| Crystal | Case | Functional | Remark | Result |
|---|---|---|---|---|
| (101) face of α-cristobalite (SiO2) bearing 4.9 single silanols (≡Si–OH) per square nanometre | reaction O-InMe2* + H2O2 → O-InMe(OMe)* + H2O (oxidant's insertion; following O-H* + InMe3 → O-InMe2* + CH4; the grafted In is bonded to one O and one OH of the surface), lateral cell size 1.63 nm² | rev-vdW-DF2//r²SCAN+rVV10 | not checked against measurements | adsorption energy prior to reaction (negative values indicate binding) -0.80 eV; ΔE from infinitely separated reactants to infinitely separated products for the best of the sites tested -3.19 eV |
| 4H-SiC(0001), with one H on each top Si atom | etch step (*C)2Si(OH)2 + H2O(g) → (*C)Si(OH)3 + *CH (H2O breaking the Si-C back bond; once the site has reacted with 1 H2O), 0.98 nm² cell | RPBE//r²SCAN+rVV10 | not checked against measurements; on the hexagonally stacked one of this polytype's two terraces | pre-reaction adsorption energy (negative = favorable) -0.14 eV; reaction energy ΔEr (product relative to isolated reactants) -0.05 eV |
| clean monoclinic WO3(001) surface | etch step *W + *OH + HBr(g) → *W-Br + H2O(g) (HBr turning OH into H2O; once the site has reacted with 1 HBr), A = 1.08 nm² per surface cell | RPBE//r²SCAN+rVV10 | not checked against measurements | pre-reaction adsorption energy, negative for a bound state 0.18 eV; ΔE_rxn (separated reactants → separated products) 0.47 eV; E(adsorbed products) − E(separated reactants) 0.17 eV |
| bare Au(111) surface | reaction TiCl4 → TiCl3* + Cl* (dissociative adsorption), lateral cell area of 1.16 nm² | r²SCAN+rVV10 | not checked against measurements | adsorption energy prior to reaction, negative for binding -0.68 eV; ΔE_rxn from the separated reactants to the product -0.28 eV |
| adsorbate-free Sc2O3(111) (bixbyite) | ligand transfer O* + CCl4 → O-CCl3* + Cl*, which hands Cl to a top Sc atom (originally bonded to 5 O), A = 1.67 nm² per surface cell | r²SCAN+rVV10 | not checked against measurements | pre-reaction adsorption energy, negative for a bound state -0.94 eV |
| silicon (100) surface in the 2×1 reconstruction with one hydrogen atom at each end of every dimer | etch step Br2(g) → Br (on a further Si and a further Si) + Br (on a further Si), with the surface's Si-Si parted (the first reaction of Br2 near the Si-Si back bond of (*Si)2SiBr2; once the site has reacted with 1 HBr), 1.18 nm² slab model | rev-vdW-DF2//r²SCAN+rVV10 | not checked against measurements | pre-reaction adsorption energy (negative = favorable) -0.45 eV; reaction energy ΔEr (product relative to isolated reactants) -0.61 eV |
| clean GaP(001)-2×4 mixed-dimer model | reaction Sb(CH3)3(g) → Sb(CH3)2* + CH3* (dissociative adsorption; Sb(CH3)2 goes to the P atom and CH3 to the Ga atom) at the two atoms of one dimer (bare Ga and bare P), lateral cell size 2.36 nm² | r²SCAN+rVV10 | not checked against measurements | adsorption energy prior to reaction (negative values indicate binding) -0.96 eV; ΔE_rxn (separated reactants → product) -1.21 eV |
| β-Si3N4(0001) with 6.0 NH2 and 6.0 NH per nm² | etch step (*N)2SiF2 + HF(g) → (*N)SiF3 + *NH (HF breaking the Si-N back bond; once the site has reacted with 1 HF; the site also has a dative bond to *NH2), 1.50 nm² cell | rev-vdW-DF2//r²SCAN+rVV10 | not checked against measurements | pre-reaction adsorption energy, negative for a bound state -0.85 eV; ΔE from the separated reactants to the product -0.86 eV |
| alpha-AlF3 (01-12), 6-fold coordinated site | ligand transfer F* + HCOOH → HCOO* + HF, which hands HCOO to a top Al atom (originally bonded to 6 F), A = 1.92 nm² per surface cell | ωB97M-V//r²SCAN+rVV10 | not checked against measurements | pre-reaction adsorption energy, negative for a bound state -2.10 eV; ΔE_rxn (separated reactants → separated products) -1.13 eV |
| hydroxylated rutile SnO2(110) with 4.7 terminal and 4.7 bridging OH groups per nm² | reaction O-H* + Ti(NMe2)4 → O-Ti(NMe2)3* + HNMe2 (first ligand exchange), lateral cell area of 1.29 nm² | rev-vdW-DF2//r²SCAN+rVV10 | not checked against measurements; charge probably enters the slab's conduction band, so it's sensitive to the k-mesh and method; sensitive to the slab's thickness | adsorption energy prior to reaction, negative for binding -0.82 eV; E_rxn at the most stable site found (separated products vs. separated reactants) -1.22 eV |
| clean InP (110) | reaction Mg(C5H5)2(g) → MgC5H5* + C5H5* (dissociative adsorption; MgC5H5 goes to the In atom and C5H5 to the P atom) at two top atoms that face each other across a trough (bare In and bare P), lateral cell area of 1.47 nm² | rev-vdW-DF2//r²SCAN+rVV10 | not checked against measurements | adsorption energy prior to reaction, negative for binding -0.95 eV; ΔE_rxn from the separated reactants to the product 0.15 eV |
| amorphous Si2N2O with NH2, OH and NH surface densities of 1.7, 3.4 and 3.4 nm⁻², respectively | etch step (*NH)(*O)Si(OH)2 + H2O(g) → (*O)Si(OH)3 + *NH2 (H2O breaking the Si-N back bond; once the site has reacted with 1 H2O), Si site, reactant r(Si-O) = 1.62, 1.63, 1.66 Å and r(Si-N) = 1.71 Å, rupture of the 1.71 Å bond, A_cell = 1.18 nm² | RPBE//r²SCAN+rVV10 | not checked against measurements; one patch of a glass that a learned potential made; one site of one small amorphous model; the surface is metastable, as it has a lower form | pre-reaction adsorption energy (negative = favorable) -0.43 eV; ΔE_rxn (separated reactants → product, best site found) 1.24 eV |
| otherwise H-covered 2×1 surface of diamond(001) | reaction H(g) + CH3* → CH4(g) (abstraction by a radical) at a surface C atom, neighbouring C atom carrying H, lateral cell area 1.01 nm² | ωB97M-V//r²SCAN+rVV10 with a CCSD(T) cluster correction | not checked against measurements | adsorption energy prior to reaction, negative for binding -0.01 eV; ΔE_rxn from the separated reactants to the separated products -0.65 eV; reaction energy excluding product desorption (separated reactants to adsorbed products) -0.79 eV; product desorption energy 0.15 eV |
| hydrogen-passivated Si0.5Ge0.5(100)-2×1 surface with a single H bonded to every dimer atom | etch step (*Si)GeH3 + H(g) → *Si• + GeH4(g) (H• breaking the last Ge-Si back bond, from the Ge side; once the site has reacted with 2 H2), pre-reaction Ge–H 1.53/1.53/1.54 Å, Ge–Si 2.40 Å at the reacting Ge, 2.40 Å bond cleaved, 1.22 nm² in-plane cell | RPBE//r²SCAN+rVV10 | not checked against measurements; one random arrangement of the alloy | pre-reaction adsorption energy (negative = favorable) 0.07 eV |
| InF3(01-12) facet | ligand transfer F* + SiCl3(CH3) → Cl* + SiFCl2(CH3), which hands Cl to a top In atom (originally bonded to 6 F), A = 1.17 nm² per surface cell | r²SCAN+rVV10 | not checked against measurements | pre-reaction adsorption energy, negative for a bound state -0.57 eV; ΔE_rxn (separated reactants → separated products) -0.84 eV; E(adsorbed products) − E(separated reactants) -1.16 eV; E_des of the gaseous product 0.33 eV |
| HfF4(100) facet | ligand transfer F* + Sn(acac)2 → acac* + SnF(acac), which hands acac to a top Hf atom (originally bonded to 6 F), A = 1.52 nm² per surface cell | r²SCAN+rVV10 | not checked against measurements | pre-reaction adsorption energy, negative for a bound state -2.01 eV; ΔE_rxn (separated reactants → separated products) -1.37 eV; E(adsorbed products) − E(separated reactants) -1.65 eV; E_des of the gaseous product 0.28 eV; reaction energy from the separated reactants to the separated products, in the surface's lowest form found -1.48 eV |
| clean β-Ga2O3(010) | ligand transfer O* + BF3 → O-BF2* + F*, which hands F to a top Ga atom (originally bonded to 3 O), A = 1.37 nm² per surface cell | HSE06-D3(BJ)//r²SCAN+rVV10 | not checked against measurements; the surface is metastable, as it has a lower form | pre-reaction adsorption energy, negative for a bound state -2.38 eV; ΔE from the separated reactants to the product -2.69 eV |
| otherwise H-covered Ge(001)-2×1 | reaction SiH3Cl(g) → SiH3* + Cl* (dissociative adsorption; SiH3 goes to the Ge atom and Cl to the Sn atom) at the two atoms of one dimer (bare Ge and bare Sn), 2.56 nm² cell | RPBE//r²SCAN+rVV10 | not checked against measurements | adsorption energy prior to reaction, negative for binding 0.27 eV; ΔE_rxn from the separated reactants to the product -0.71 eV |
| bare GeO2 rutile (110) | etch step *GeBr2 + HBr(g) → *GeBr2-Br + H (on 1 O) (HBr splitting its H-Br bond; once the site has reacted with 2 HBr), 1.07 nm² slab model | HSE06-D3(BJ)//r²SCAN+rVV10 | not checked against measurements; sensitive to the slab's thickness | pre-reaction adsorption energy (negative = favorable) -0.56 eV |
| (100) surface of β-ZrF4 | ligand transfer F* + Zn(C2H5)2 → C2H5* + ZnF(C2H5), which hands C2H5 to a top Zr atom (originally bonded to 6 F), A = 1.54 nm² per surface cell | RPBE//r²SCAN+rVV10 | not checked against measurements | pre-reaction adsorption energy, negative for a bound state 1.08 eV; ΔE_rxn (separated reactants → separated products) 1.30 eV |
| bare Ni(111) surface | reaction SiMe3(NMe2) → SiMe3* + NMe2* (dissociative adsorption), lateral cell area of 0.83 nm² | RPBE//r²SCAN+rVV10 | not checked against measurements | adsorption energy prior to reaction, negative for binding 0.67 eV; reaction energy ΔE, separated reactants → product, at the most favorable site found 0.79 eV |
| clean AlN(0001)-2×2 with Al adatoms | reaction AlCl3(g) → AlCl2* + Cl* (dissociative adsorption; AlCl2 goes to the Al adatom and Cl to the Al rest atom) at an adatom and the nearest rest atom (bare Al and bare Al), 1.00 nm² cell | HSE06-D3(BJ)//r²SCAN+rVV10 | not checked against measurements | adsorption energy prior to reaction, negative for binding -3.70 eV |
| GaF3(01-12) at its fivefold site | ligand transfer F* + AlH(CH3)2 → H* + AlF(CH3)2, which hands H to a top Ga atom (originally bonded to 5 F), 2.01 nm² cell | HSE06-D3(BJ)//r²SCAN+rVV10 | not checked against measurements | pre-reaction adsorption energy, negative for a bound state -2.73 eV; ΔE_rxn (separated reactants → separated products) -0.69 eV; E(adsorbed products) − E(separated reactants) -2.97 eV; E_des of the gaseous product 2.29 eV |
| clean GaAs(110) | reaction AsH2C(CH3)3(g) → AsHC(CH3)3* + H* (dissociative adsorption; AsHC(CH3)3 goes to the Ga atom and H to the As atom) at two bonded surface atoms (bare Ga and bare As), 1.35 nm² cell | HSE06-D3(BJ)//r²SCAN+rVV10 | not checked against measurements | adsorption energy prior to reaction, negative for binding -1.26 eV; ΔE_rxn from the separated reactants to the product -1.06 eV |